Calculated properties

Crystal & Symmetry & Method & Remark & Result \\
\hline
(11-20) rhombohedral Ca4RuO6 surface & R-3c, rhombohedral & r2SCAN & on (11−20), C next to Ca, H to O & final-state energy for CH4 dissociation onto adjacent sites (r2SCAN) 0.70 eV \\
orthorhombic Sb3AsS6 & Pmc2_1, orthorhombic & r2SCAN & - & bulk modulus 20 GPa \\
monoclinic Zn2Sn2Sb3P & C2, monoclinic & HSE06 & - & calculated direct gap Eg^dir 0.58 eV; calculated density 5.44 g/cm³; energy above the lowest-energy combination of other phases 23 meV per atom \\
rhombohedral MgZrO3 & R3c, rhombohedral & HSE06 & - & enthalpy of formation -3.24 eV atom⁻¹ \\
tetragonal SrCu4Sn2 & I4/mcm, tetragonal & PBEsol & - & enthalpy of formation -0.24 eV atom⁻¹ \\
quadruple perovskite TmCu3Mn4O12 & Im-3 & r2SCAN & - & rigidity modulus 115 GPa; elastic modulus 296 GPa \\
(10-14) rhombohedral LiIn(CO3)2 surface & R-3, rhombohedral & r2SCAN & - & surface energy 0.56 J/m² \\
orthorhombic BaPtIn2 & Cmcm, orthorhombic & r2SCAN & - & bulk modulus 51 GPa \\
monoclinic LiCu6Zn3 & P2_1/m, monoclinic & r2SCAN & - & rigidity modulus 42 GPa; elastic modulus 113 GPa \\
monoclinic PbTiO4 & P2/c, monoclinic & HSE06 & - & calculated band-gap energy 3.16 eV \\
cubic AgSe2 & Pa-3, cubic & r2SCAN & - & atomic volume 23.1 A^3/atom \\
inverse perovskite Yb3SnO & - & r2SCAN & - & bulk modulus 70 GPa \\
cubic Mg3ZnS4 & P-43m, cubic & HSE06 & - & calculated band-gap energy 4.08 eV \\
triclinic Fe7Al(PO4)8 & P1, triclinic & r²SCAN+U & - & calculated density 2.56 g/cm³; energy above the lowest-energy combination of other phases 28 meV per atom \\
orthorhombic Y3Co2Si7 & Cmmm, orthorhombic & r²SCAN, harmonic & - & r2SCAN wavenumber of the lowest Γ-point optical phonon (negative when imaginary) -67 cm^-1; max. phonon frequency at q = 0 (r2SCAN, without NAC) 439 cm^-1; r2SCAN minimum phonon frequency ω_min over cell-doubling modes (< 0 if imaginary) -244 cm^-1; frequency of the most unstable phonon mode from r2SCAN (negative, or 0 if all modes are stable) -244 cm^-1; maximum phonon energy ħω_max (r²SCAN) 449 cm^-1 \\
monoclinic SrP2 & P2_1/c, monoclinic & G0W0@r²SCAN (with r²SCAN's spin-orbit coupling added) & - & calculated direct bandgap Eg,dir (G0W0 with SOC) 2.00 eV; calculated Eg,dir − Eg (G0W0+SOC) 0.27 eV \\